Within HSE06@PBE, As2Ge2Te5 [No. 164] (+1% [11-20] uniaxial strain) is found to have a computed smallest direct gap of 0.585 eV.
Within HSE06@PBE, CdAs (cadmium arsenide) [No. 61] (biaxial ε∥ = +0.8%, (001) plane) is found to have a computed smallest direct gap of 0.946 eV.